Computed values

LaPtGe in I4_1md, no. 109 / PBEsol + SOC / ρ (I ∥ a) at 300 K 140 μΩ·cm / electrical resistivity along the c axis at 300 K 120 μΩ·cm
scandium(III) iodide (ScI3) in R-3, no. 148, free carriers (electrons) / HSE06 + SOC / S at carrier concentration 1e+18 cm⁻³ and T = 900 K -807 uV/K / S at carrier concentration 1e+19 cm⁻³ and T = 900 K -609 uV/K / S at carrier concentration 1e+20 cm⁻³ and T = 900 K -410 uV/K / S at carrier concentration 1e+21 cm⁻³ and T = 900 K -210 uV/K
MgV4O10 in Amm2, no. 38 / r2SCAN+U / highest phonon frequency ω_max 1121 cm-1 / highest zone-center longitudinal optical phonon frequency 1116 cm-1 / centroid of the phonon DOS 415 cm-1 / Debye temperature from the mean lattice vibrational frequency 797 K / maximum phonon gap width Δω_max 50 cm-1 / vibrational energy at 0 K 77.2 meV/atom
inverse spinel dizinc stannate in Imma, no. 74, at T = 600 K / r²SCAN / phonon thermal conductivity (κ_ph) 6.0 W/(m·K) / monoisotopic lattice thermal conductivity 6.0 W/(m·K) / lattice thermal conductivity of a polycrystal with 100 nm grains 3.9 W/(m·K) / phonon thermal diffusivity D_ph 1.8 mm²/s / volumetric heat capacity at constant volume 3.35 MJ/(m³ K) / specific-heat-weighted anharmonic phonon linewidth in percent of frequency 4.8
Y3Rh2PdSn3 in P-62m, no. 189 / r²SCAN / intraband plasma frequency Ω_p 3.5 eV / root mean square electron velocity on the Fermi surface 0.51 ×10⁶ m/s / N(E_F) for both spins 0.39 per eV per atom / total e–ph coupling constant 0.31 / transport electron-phonon coupling constant 0.39 / phonon energy ħω where cumulative λ_tr(ω) reaches λ_tr/2 12 meV
Rb4La3YS8 in R-3m, no. 166 / r2SCAN+rVV10 / mean on-site force constant Φ_ii of Rb 36 N/m / mean on-site force constant Φ_ii of La 131 N/m / mean on-site force constant Φ_ii of Y 116 N/m / mean on-site force constant Φ_ii of S 81 N/m
Gd(NO3)(OH)2 in P21 / r2SCAN+rVV10 and HSE06 / C11 91.4 GPa / C12 48.6 GPa / C13 22.2 GPa / C22 129 GPa / C23 43.1 GPa / C33 110 GPa
manganese bismuth telluride (Bi2MnTe4) in R-3m, no. 166, at T = 300 K / r2SCAN+rVV10 / phonon frequency at which cumulative κ_lat reaches 50% of the total 31 cm-1 / phonon frequency at which cumulative κ_lat reaches 90% of the total 82 cm-1